Formula, Symmetry, Case, Method, Result
monoclinic zinc molybdate, -, (0 1 0) slab, the study of adsorption in HSE06+D4 (starting from r2SCAN's structures), adsorption energy of CO by HSE06+D4 -0.35 eV; adsorption energy of H2O by HSE06+D4 -0.74 eV; adsorption energy of CO less that of H2O by HSE06+D4 0.39 eV
aluminum antimonide (AlSb), -, (1 1 0) slab, the study of adsorption in HSE06+D4 (starting from r2SCAN+rVV10's structures), adsorption energy of CO by HSE06+D4 -0.71 eV
chalcopyrite BeSiAs2, -, (1 1 0) slab, the study of adsorption in HSE06+D4 (starting from r2SCAN's structures), adsorption energy of CO by HSE06+D4 -0.92 eV
Zn3MgO4, Pmn21, "(2 3 0) slab, slab: large", the study of adsorption in HSE06+D4 (starting from r2SCAN's structures), adsorption energy of CO by HSE06+D4 -0.51 eV
GaAu2Mg, P63/mmc, (10-12) slab, the study of adsorption in HSE06+D4 (starting from r2SCAN's structures), adsorption energy of CO by HSE06+D4 -0.58 eV
Mg4RbAs2P, P4/mmm, (0 0 1) slab, the study of adsorption in HSE06+D4 (starting from r2SCAN+rVV10's structures), adsorption energy of CO by HSE06+D4 -0.29 eV
SiTeS, P21/c, (1 0 0) slab, the study of adsorption in HSE06+D4 (starting from r2SCAN+rVV10's structures), adsorption energy of CO by HSE06+D4 -0.12 eV
niningerite (magnesium sulfide), -, (1 0 0) slab, the study of adsorption in HSE06+D4 (starting from r2SCAN's structures), adsorption energy of CO by HSE06+D4 -0.43 eV